DFT results

With r²SCAN+rVV10, we obtain for a free-standing (-111) film of 8 cation layers cut from monoclinic (P21/c) HfO2 (in-plane lattice relaxed, with areas as cut, bare) (remark: not checked against measurements) a mean surface M–(μ_2-O) bond distance of 1.97 Å, a mean net Bader charge of surface O coordinated to 2 metal atoms of -1.21 e, a mean surface M–(μ_3-O) bond distance of 2.13 Å, a mean net Bader charge of surface O coordinated to 3 metal atoms of -1.33 e, a mean surface M–(μ_4-O) bond distance of 2.18 Å and a mean net Bader charge of surface O coordinated to 4 metal atoms of -1.35 e.
With r²SCAN+rVV10, we obtain for a freestanding (-111)-oriented monoclinic Hf0.5Zr0.5O2 (P21/c) thin film with a thickness of 2 cation layers (Hf and Zr in alternate planes, in-plane lattice relaxed, with areas as cut, bare) (remark: not checked against measurements) an average M–O_2c bond length at the lower-vacuum-level surface of 1.97 Å, a ⟨q_Bader⟩ of O bound to 2 cations at the lower-E_vac surface of -1.21 e, an average M–O_3c bond length at the lower-vacuum-level surface of 2.12 Å, a ⟨q_Bader⟩ of O bound to 3 cations at the lower-E_vac surface of -1.33 e, an average M–O_4c bond length at the lower-vacuum-level surface of 2.17 Å and a ⟨q_Bader⟩ of O bound to 4 cations at the lower-E_vac surface of -1.35 e.
Calculations on a free-standing (110) slab of tetragonal (P42/nmc) ZrO2 with 6 cation layers (indexed on a 3.6 × 3.6 × 5.2 Å cell, with 1 H2O taken up on each face per 26 Å² cell) with r²SCAN+rVV10 (remark: not checked against measurements; it may have no barrier to the lower form; sensitive to the arrangement of H; only metastable) yield a mean cation–O bond length for 2-coordinate O on the higher-vacuum-level side of 2.02 Å, an average Bader charge of O bonded to 2 cations at the surface with the higher vacuum level of -1.25 e, a mean cation–O bond length for 3-coordinate O on the higher-vacuum-level side of 2.16 Å, an average Bader charge of O bonded to 3 cations at the surface with the higher vacuum level of -1.36 e, a ⟨d(OH–cation)⟩ for OH shared by 2 cations (higher-vacuum-level surface) of 2.19 Å and an average Bader charge q(OH) at sites with 2 nearest-neighbour cations on the face of higher vacuum level of -0.69 e.